First-principles data

| formula | symmetry | method | bulk modulus K [GPa] |
|---|---|---|---|
| hexagonal Mg2InN | P6_3/mmc | DFT-r2SCAN | 66 |
| tetragonal Cs3CoBr5 | I4/mcm | r2SCAN+U | 12 |
| hexagonal Hf2CSb | P6_3/mmc | r2SCAN+rVV10 | 157 |
| hexagonal Sc2TlC | P6_3/mmc | r2SCAN+rVV10 | 93 |